Simulation summary

## pristine Ru(0001), C atom (in CH3S; bonded to 3 H and S) of reacted MeSH (split into CH3S (on Ru) and H (on Ru)), adsorbate coverage of 0.99 per nm²
r2SCAN ΔSCF on r2SCAN+rVV10 geometries results
remark: its lab check passed, but had no case like this; other products may be lower
E$_B$(C 1s) (E$_F$ = 0, calibrated to one experimental line): 284.88 eV

## amorphous Al$_2$O$_3$ with 7.2 OH/nm², reaction Mo(CO)6 → Mo(CO)5* + CO at a full inhibitor layer of 1,2,4-triazole (bound by triazole + OH* → C2H2N3* + H2O; 2.7 per nm²), A = 1.11 nm², P = 10 Pa
transition-state theory on optB88-vdW//r2SCAN+rVV10 results
remark: not checked against measurements; one patch of a glass that a learned potential made; the slab has a lower form; with estimated vibrations
E$_a$(from adsorbed state, 250 °C) in the Arrhenius rate law: 1.44 eV
log10 of the rate constant from the adsorbed state in s⁻¹ at 250 °C: -1.9
common logarithm of the rate coefficient for the reverse process (per second) at 250 °C: 8.6
log10 of the desorption rate constant of the gaseous product in s⁻¹ at 250 °C: 13.0
log10 of the reaction probability at 250 °C: -10.3